According to PBE, MgSrOTe (space group Cmcm, no. 63) has a heat of formation of -1.87 eV per atom.
According to HSE06@PBE, Au$_4$LaKO$_8$ (space group I$\bar{4}$, no. 82) (cell parameters taken from RbLaAu$_4$O$_8$) has a theoretical smallest direct gap of 3.246 eV.
At the PBE+D3(BJ) level, trigonal WVS2Se2 (space group P3m1) (-1% biaxial strain in the (0001) plane) shows a unit-cell parameter a of 3.183 Å, a cell parameter along the c axis of 12.28 Å, a ρ of 7.042 g/cm3, a ⟨d$_{NN}$⟩ of 2.412 Å, a d$_{min}$(W–first shell) of 2.403 Å and a maximum first-shell bond length around tungsten of 2.527 Å.
At the LDA level, ordered YSc$_{0.5}$In$_{0.5}$N$_2$ (space group Pmmm, no. 47) shows a heat of formation of -1.63 eV per atom.
At the LDA level, Al4C2Ge (space group R3m) (at 4 GPa) shows a unit-cell parameter a of 3.171 Å, a cell parameter along the c axis of 32.22 Å, a ρ of 3.632 g/cm3, a ⟨d$_{NN}$⟩ of 2.082 Å, a d$_{min}$(Ge–first shell) of 2.490 Å and a maximum first-shell bond length around germanium of 2.490 Å.
According to PW91, OsSbSe (space group P2$_1$/c, no. 14) ((001) in-plane biaxial strain of +1.6%) (remark: doubtful) has a conduction-band effective mass of 0.61 m0.
At the r2SCAN level, BiInPt$_6$ (space group P4/mmm, no. 123) shows a theoretical bandgap energy of 0.00 eV.
According to PET-OMat-S (machine-learned potential), AlNb$_3$C$_2$ (space group P6$_3$/mmc, no. 194) has a heat of formation of -0.55 eV per atom.
At the rVV10 level, Pb2BiTaO6 (space group Pmm2) shows a cell volume per atom of 17.3 Å^3/atom.
At the PBEsol level, ordered In$_{0.5}$Ga$_{0.5}$Te (space group I4/mcm, no. 140) (+2.4% [001] uniaxial strain) shows a lowest zone-centre optic mode frequency (negative when imaginary) of -29.33 cm-1.
At the r2SCAN level, ScB$_5$N$_6$ (space group P3m1, no. 156) shows a theoretical bandgap energy of 0.00 eV.
At the SevenNet-0 (machine-learned potential) level, ordered Zr$_{0.5}$Hf$_{0.5}$SnO$_4$ (space group I$\bar{4}$, no. 82) shows a heat of formation of -2.51 eV per atom.
According to r2SCAN+D3(BJ)-ATM, ordered Ga$_{0.25}$Al$_{0.75}$As (space group Amm2, no. 38) has a lowest zone-centre optic mode frequency (negative when imaginary) of 69.20 cm-1, an average electronic part of the relative permittivity of 8.903 and a n$_∞$ (orientational average) of 2.984. Experimentally, Ga0.25Al0.75As (alloy, F-43m) has a refractive index of 3.027 (film, at 1550 nm, m-line grating coupling).
According to r2SCAN+D3(BJ)-ATM, SnTiSr$_2$O$_6$ (space group Pmm2, no. 25) (P = 5 GPa) (remark: doubtful) has a directional harmonic mean hole mass ⟨1/m$_h$*⟩⁻¹ of 1.122 m0.
At the PBEsol level, Cu$_2$Ni (space group I4/mmm, no. 139) shows a heat of formation of 0.01 eV per atom.
According to LDA, Cu (space group Fm-3m) has a K$_0$ of 180 GPa. Experimentally, it has a bulk modulus of 140 GPa (cold-drawn).